Simulation summary

* amorphous InGaZnO$_{4}$, In atom (bonded to 5 O; 2.98 Å from the defect) at an O vacancy (charge +2; the missing O was bonded to 1 In, 1 Ga and 1 Zn; nearest metals In at 2.1 Å, Ga at 2.3 Å, Zn at 2.4 Å, In at 3.0 Å and In at 3.4 Å): LAK on r²SCAN geometries (remark: such values missed their lab check, which had only other elements; a learned potential made the glass) quadrupole coupling C_Q of ¹¹⁵In 233 MHz
* amorphous In$_{2}$O$_{3}$, In atom (bonded to 5 O; 2.89 Å from the defect) at an O vacancy holding two H (charge 0; as two H on metals; the missing O was bonded to 4 In; nearest metals In at 2.0 Å, In at 2.1 Å, In at 2.9 Å, In at 3.2 Å and In at 3.6 Å): LAK on r²SCAN geometries (remark: such values missed their lab check, which had only other elements; a learned potential made the glass; the structure isn't a minimum in HSE06) quadrupole coupling C_Q of ¹¹⁵In 274 MHz